Computed values

Task: estimate the DFT-PBEsol result for Li$_2$Cu$_2$NCl (space group Immm) ((010) plane strained biaxially by +1.5%).
Answer: maximum distance from Li to its first-shell neighbors 2.027 Å and (010) out-of-plane strain -0.779 %

Q: What does DFT-PBEsol give for Li$_2$AgCl$_3$ (space group Immm)?
A: The maximum distance from Li to its first-shell neighbors is 2.623 Å.

Task: estimate the DFT-PBEsol result for LiAgSe (space group P21) (+0.5% biaxial strain in the (001) plane).
Answer: maximum distance from Li to its first-shell neighbors 3.396 Å and (001) out-of-plane strain -0.517 %

Task: estimate the DFT-r2SCAN result for NaLiAu2Ge2 (space group Imm2) (+0.8% biaxial strain in the (100) plane).
Answer: maximum distance from Li to its first-shell neighbors 3.711 Å and (100) out-of-plane strain -0.823 %

Q: What does DFT-PBEsol give for Li$_4$Mg (space group C2/m) ((001) plane strained biaxially by +3%)?
A: The maximum distance from Li to its first-shell neighbors is 3.825 Å and the (001) out-of-plane strain is -1.209 %.

Q: What does DFT-PBEsol give for LiSr$_2$Ge$_3$ (space group Pnnm) (-2% axial strain in the [010] direction)?
A: The maximum distance from Li to its first-shell neighbors is 2.890 Å and the mean lateral strain ε$_{lat}$ is 0.368 %.

Task: estimate the DFT-r2SCAN result for Li$_5$PS$_4$Cl$_2$ (space group Amm2) (uniaxial ε_[010] = +1.5%, ε$_⊥$ = 0) (remark: doubtful).
Answer: maximum distance from Li to its first-shell neighbors 2.715 Å

Q: What does DFT-PBE give for Li$_5$HfP$_3$ (space group C2/c) ((001) plane strained biaxially by -1.6%)?
A: The maximum distance from Li to its first-shell neighbors is 3.117 Å and the (001) out-of-plane strain is 0.950 %.

Task: estimate the DFT-PBE result for LiAgGeS$_3$ (space group P2$_1$) ((001) plane strained biaxially by +1%).
Answer: maximum distance from Li to its first-shell neighbors 2.541 Å and (001) out-of-plane strain -0.909 %

Q: What does DFT-r2SCAN give for NaLiMg$_2$F$_6$ (space group Amm2) ((100) plane strained biaxially by +1%)?
A: The maximum distance from Li to its first-shell neighbors is 1.976 Å.

Task: estimate the DFT-PBE result for m-Li$_2$ZrO$_3$ ((001) plane strained biaxially by -1%).
Answer: maximum distance from Li to its first-shell neighbors 2.401 Å and (001) out-of-plane strain 0.397 %

Task: estimate the DFT-PBE result for LiMnO$_2$ (space group P$\bar{1}$) ((001) plane strained biaxially by -4.5%).
Answer: maximum distance from Li to its first-shell neighbors 2.217 Å and (001) out-of-plane strain 2.217 %

Task: estimate the DFT-PBEsol result for LiNbO$_3$ (space group C2/m) (+1% axial strain in the [010] direction).
Answer: maximum distance from Li to its first-shell neighbors 2.060 Å and mean lateral strain ε$_{lat}$ -0.070 %

Task: estimate the DFT-r2SCAN result for LiAlNb$_2$O$_6$ (space group Pmm2) (pressurized to 2 GPa).
Answer: maximum distance from Li to its first-shell neighbors 2.245 Å and change in cell volume -1.777 %

Task: estimate the DFT-PBEsol result for Ag$_3$LiS$_2$ (space group Ibam).
Answer: maximum distance from Li to its first-shell neighbors 2.419 Å

Q: What does DFT-PBEsol give for AgLiH$_2$O$_2$ (space group Pm) (pressurized to 16 GPa)?
A: The maximum distance from Li to its first-shell neighbors is 1.902 Å and the change in cell volume is -22.28 %.

Task: estimate the DFT-PBEsol result for NaLiCu$_2$Se$_2$ (space group P4mm) (remark: doubtful).
Answer: maximum distance from Li to its first-shell neighbors 3.229 Å

Q: What does DFT-PBEsol give for LiHfZr$_2$ (space group Pmm2) (-0.75% axial strain in the [001] direction)?
A: The maximum distance from Li to its first-shell neighbors is 3.194 Å and the mean lateral strain ε$_{lat}$ is 0.237 %.

Task: estimate the DFT-PBEsol result for LiAlTaP3 (space group Ama2).
Answer: maximum distance from Li to its first-shell neighbors 2.569 Å

Q: What does DFT (LDA) give for LiAg$_2$ (space group P2/m) (+0.5% axial strain in the [010] direction)?
A: The maximum distance from Li to its first-shell neighbors is 3.120 Å and the mean lateral strain ε$_{lat}$ is -0.259 %.

Task: estimate the DFT (LDA) result for LiFeNbO$_4$ (space group Imma) (+2.4% axial strain in the [100] direction).
Answer: maximum distance from Li to its first-shell neighbors 1.987 Å and mean lateral strain ε$_{lat}$ -0.731 %

Task: estimate the DFT-PBE result for NaLiC$_2$ (space group C2/c) ((001) plane strained biaxially by -1.5%).
Answer: maximum distance from Li to its first-shell neighbors 2.410 Å and (001) out-of-plane strain 1.445 %

Task: estimate the DFT-PBE result for Li$_3$Te$_4$TaO$_{12}$ (space group P1) ((001) plane strained biaxially by -2.25%).
Answer: maximum distance from Li to its first-shell neighbors 2.074 Å and (001) out-of-plane strain 1.526 %

Task: estimate the DFT-PBEsol result for LiCo$_3$O$_6$ (space group C2/m) ((001) plane strained biaxially by +2%).
Answer: maximum distance from Li to its first-shell neighbors 2.186 Å and (001) out-of-plane strain -1.468 %

Task: estimate the DFT-PBE result for Li$_2$Ag$_2$Sn$_2$Sb$_3$As (space group Fmm2) ((100) plane strained biaxially by -0.8%).
Answer: maximum distance from Li to its first-shell neighbors 3.383 Å and (100) out-of-plane strain 0.770 %

Task: estimate the DFT-PBEsol result for LiSb$_2$ (space group Cmcm) ((100) plane strained biaxially by -0.75%).
Answer: maximum distance from Li to its first-shell neighbors 3.185 Å

Q: What does DFT-PBEsol give for Li2HOCl (space group Pnma) (+2.4% biaxial strain in the (001) plane)?
A: The maximum distance from Li to its first-shell neighbors is 1.947 Å and the (001) out-of-plane strain is -2.760 %.

Q: What does DFT-PBEsol give for LiBi2NbO6 (space group Pm) (+2% biaxial strain in the (010) plane)?
A: The maximum distance from Li to its first-shell neighbors is 2.149 Å and the (010) out-of-plane strain is -1.581 %.